Crystal; Symmetry; Case; Method; Remark; Surface energy [J m-2]
Pt3Hg; Pm-3m; (111) surface, 9.3 Å film; DFT (PBEsol); -; 1.26
orthorhombic Nb2HfCN2; Imm2; (010)-oriented surface, 8.8 Å film; DFT (PBEsol); -; 1.81
RbZnBr3; P63/mmc; (10-10) surface, 6.4 Å film; DFT (PBEsol); -; 0.09
S-phase Al2CuMg; -; (001)-oriented surface, 14.2 Å film; PET-MAD-S 1.6 (machine-learned potential); -; 1.56
orthorhombic Sn2Ni3; Pnma; (001)-oriented surface, 16.4 Å film; DFT (r2SCAN); -; 1.29
orthorhombic Mo2WNb; Cmm2; (010)-oriented surface, 9.1 Å film; DFT (LDA); doubtful: it includes the strain energy of another functional's geometry; 3.16
monoclinic KO3Cl; P21/m; (010)-oriented surface, 14.0 Å film; DFT (r2SCAN); -; 0.24
rhombohedral scandium sesquioxide; R-3c; (0001)-oriented surface, 9.4 Å film; SevenNet-l3i5 (machine-learned potential); -; 1.31
trigonal ZnHg2S2Se; P3m1; (11-20)-oriented surface, 8.3 Å film; DFT (PBE); -; 0.12
L12 Pt3Ag; Pm-3m; (111)-oriented surface, 4.5 Å film; DFT (PBEsol); -; 1.63
monoclinic W6Nb; C2/m; (110)-oriented surface, 8.8 Å film; DFT (PBEsol); doubtful: it includes the strain energy of another functional's geometry; 3.91
rhombohedral MgCdSSe; R3m; (11-20)-oriented surface, 6.2 Å film; MACE-MPA-0 (machine-learned potential); -; 0.39
ε-FeSi-type nickel monosilicide; -; (001)-oriented surface, 8.9 Å film; DFT (r2SCAN); -; 0.90
WC-type NbN; P-6m2; (11-20) surface, 8.9 Å film; DFT (PBE); -; 2.86
rhombohedral Al3GaP3As; R3m; (11-20)-oriented surface, 3.9 Å film; DFT (LDA); -; 0.82
tetragonal TlKI2; P4/mmm; (110)-oriented surface, 6.1 Å film; DFT (PBE); -; 0.08